Crystal	Space group	Method	Volume [Å^3/atom]
Nb2Ru2CN	Pm, monoclinic	PET-OMat-S (machine-learned potential)	12.5